DFT results

Task: estimate the r2SCAN result for KLiPa2S5 (I4/mcm).
Answer: average Bader volume per K atom 20.7 Å^3, average Bader volume per Li atom 3.5 Å^3, average Bader volume per Pa atom 19.0 Å^3 and average Bader volume per S atom 28.2 Å^3

Task: estimate the r2SCAN result for Ba2Ag2Al3 (C2/m).
Answer: average Bader volume per Ba atom 31.9 Å^3, average Bader volume per Ag atom 32.9 Å^3 and average Bader volume per Al atom 24.2 Å^3

Q: What does r2SCAN+rVV10 give for C32H32CuN2O10 (P-1)?
A: The average Bader volume per N atom is 13.3 Å^3, the average Bader volume per H atom is 5.4 Å^3, the average Bader volume per Cu atom is 11.3 Å^3, the average Bader volume per C atom is 9.5 Å^3 and the average Bader volume per O atom is 17.5 Å^3.

Q: What does r2SCAN+rVV10 give for RbH2Cl (Pmmn)?
A: The average Bader volume per Rb atom is 28.5 Å^3, the average Bader volume per H atom is 9.3 Å^3 and the average Bader volume per Cl atom is 38.5 Å^3.

Task: estimate the r2SCAN+rVV10 result for CH5N5O (Fdd2).
Answer: average Bader volume per C atom 4.6 Å^3, average Bader volume per H atom 2.5 Å^3, average Bader volume per O atom 17.9 Å^3 and average Bader volume per N atom 13.6 Å^3

Q: What does r2SCAN+rVV10 give for C6H12CaO12S2 (P-1)?
A: The average Bader volume per Ca atom is 11.8 Å^3, the average Bader volume per H atom is 2.5 Å^3, the average Bader volume per C atom is 10.4 Å^3, the average Bader volume per O atom is 16.9 Å^3 and the average Bader volume per S atom is 5.0 Å^3.

Task: estimate the r2SCAN+rVV10 result for Cs2Y2SeS3 (P3m1).
Answer: average Bader volume per Cs atom 35.3 Å^3, average Bader volume per Y atom 14.9 Å^3, average Bader volume per Se atom 36.1 Å^3 and average Bader volume per S atom 32.9 Å^3

Task: estimate the r2SCAN result for Sc3N2 (R-3m).
Answer: average Bader volume per Sc atom 13.2 Å^3 and average Bader volume per N atom 14.7 Å^3

Task: estimate the r2SCAN result for CeHf3N4 (R-3m).
Answer: average Bader volume per Ce atom 17.8 Å^3, average Bader volume per Hf atom 11.0 Å^3 and average Bader volume per N atom 12.4 Å^3

Q: What does r2SCAN give for AgSb(SO4)2 (R-3)?
A: The average Bader volume per Ag atom is 19.1 Å^3, the average Bader volume per Sb atom is 15.7 Å^3, the average Bader volume per S atom is 3.5 Å^3 and the average Bader volume per O atom is 14.0 Å^3.

Q: What does r2SCAN+rVV10 give for C13H15ClMoO3 (P-1)?
A: The average Bader volume per Mo atom is 12.9 Å^3, the average Bader volume per H atom is 6.6 Å^3, the average Bader volume per C atom is 9.6 Å^3, the average Bader volume per O atom is 19.8 Å^3 and the average Bader volume per Cl atom is 30.6 Å^3.

Task: estimate the r2SCAN+rVV10 result for Na4Ac3ScS8 (R-3m).
Answer: average Bader volume per Na atom 9.8 Å^3, average Bader volume per Sc atom 11.1 Å^3, average Bader volume per Ac atom 24.2 Å^3 and average Bader volume per S atom 35.1 Å^3

Task: estimate the r2SCAN result for Dy2ReB6 (Pbam).
Answer: average Bader volume per Dy atom 13.5 Å^3, average Bader volume per Re atom 15.4 Å^3 and average Bader volume per B atom 9.1 Å^3

Q: What does r2SCAN+rVV10 give for ScAlSe3 (Pnma)?
A: The average Bader volume per Sc atom is 10.7 Å^3, the average Bader volume per Al atom is 6.2 Å^3 and the average Bader volume per Se atom is 36.9 Å^3.

Q: What does r2SCAN give for Nb4Ge2C (Pbam)?
A: The average Bader volume per Nb atom is 15.0 Å^3, the average Bader volume per Ge atom is 20.1 Å^3 and the average Bader volume per C atom is 11.6 Å^3.

Task: estimate the r2SCAN result for Ni2IrZn (Pmm2).
Answer: average Bader volume per Ni atom 10.7 Å^3, average Bader volume per Ir atom 16.3 Å^3 and average Bader volume per Zn atom 10.7 Å^3

Task: estimate the r2SCAN result for Sc3Cu3Ge2Si (P-62m).
Answer: average Bader volume per Sc atom 11.0 Å^3, average Bader volume per Cu atom 14.8 Å^3, average Bader volume per Ge atom 22.8 Å^3 and average Bader volume per Si atom 19.3 Å^3

Task: estimate the r2SCAN result for K3CaMg2F9 (P-3m1).
Answer: average Bader volume per K atom 18.4 Å^3, average Bader volume per Ca atom 10.9 Å^3, average Bader volume per Mg atom 4.4 Å^3 and average Bader volume per F atom 14.9 Å^3

Q: What does r2SCAN give for NbNi9As2 (P4/mmm)?
A: The average Bader volume per Nb atom is 11.9 Å^3, the average Bader volume per Ni atom is 10.9 Å^3 and the average Bader volume per As atom is 14.5 Å^3.

Task: estimate the r2SCAN+rVV10 result for Ce3EuO4Br4 (P4mm).
Answer: average Bader volume per Ce atom 18.1 Å^3, average Bader volume per Eu atom 17.2 Å^3, average Bader volume per O atom 12.4 Å^3 and average Bader volume per Br atom 30.8 Å^3

Q: What does r2SCAN give for SrCaLaBiO6 (P-4n2)?
A: The average Bader volume per Sr atom is 17.7 Å^3, the average Bader volume per Ca atom is 10.7 Å^3, the average Bader volume per La atom is 19.9 Å^3, the average Bader volume per Bi atom is 11.8 Å^3 and the average Bader volume per O atom is 14.7 Å^3.

Q: What does r2SCAN give for ScVP (Pnma)?
A: The average Bader volume per Sc atom is 10.7 Å^3, the average Bader volume per V atom is 13.2 Å^3 and the average Bader volume per P atom is 21.6 Å^3.

Task: estimate the r2SCAN+rVV10 result for TlMnScSe3 (Cmcm).
Answer: average Bader volume per Tl atom 29.2 Å^3, average Bader volume per Mn atom 13.1 Å^3, average Bader volume per Sc atom 10.9 Å^3 and average Bader volume per Se atom 31.8 Å^3

Task: estimate the r2SCAN+U result for Bi17W3O34 (P1).
Answer: average Bader volume per Bi atom 20.3 Å^3, average Bader volume per W atom 9.4 Å^3 and average Bader volume per O atom 14.5 Å^3

Task: estimate the r2SCAN result for Ca5P4 (Cmce).
Answer: average Bader volume per Ca atom 14.3 Å^3 and average Bader volume per P atom 34.8 Å^3

Q: What does r2SCAN give for RbNa2HgF8 (P-1)?
A: The average Bader volume per Rb atom is 25.5 Å^3, the average Bader volume per Na atom is 8.8 Å^3, the average Bader volume per Hg atom is 14.0 Å^3 and the average Bader volume per F atom is 16.7 Å^3.

Task: estimate the r2SCAN result for Mg2Ir2Zn (Immm).
Answer: average Bader volume per Mg atom 6.0 Å^3, average Bader volume per Ir atom 28.9 Å^3 and average Bader volume per Zn atom 14.7 Å^3

Task: estimate the r2SCAN result for Zr3Ni3PdAs4 (Pm).
Answer: average Bader volume per Zr atom 13.8 Å^3, average Bader volume per Ni atom 13.4 Å^3, average Bader volume per Pd atom 17.4 Å^3 and average Bader volume per As atom 21.0 Å^3

Task: estimate the r2SCAN result for BaIn2Sn2 (I4/mmm).
Answer: average Bader volume per Ba atom 31.2 Å^3, average Bader volume per In atom 29.9 Å^3 and average Bader volume per Sn atom 34.2 Å^3

Q: What does r2SCAN give for Ag4Zn (I4/mmm)?
A: The average Bader volume per Ag atom is 17.4 Å^3 and the average Bader volume per Zn atom is 13.4 Å^3.

Task: estimate the r2SCAN+rVV10 result for KLi2AsSe4 (I-42m).
Answer: average Bader volume per K atom 20.3 Å^3, average Bader volume per Li atom 4.2 Å^3, average Bader volume per As atom 17.2 Å^3 and average Bader volume per Se atom 39.0 Å^3

Q: What does r2SCAN give for YCuSnSe2S (Cmcm)?
A: The average Bader volume per Y atom is 14.5 Å^3, the average Bader volume per Cu atom is 13.7 Å^3, the average Bader volume per Sn atom is 22.9 Å^3, the average Bader volume per Se atom is 29.7 Å^3 and the average Bader volume per S atom is 25.1 Å^3.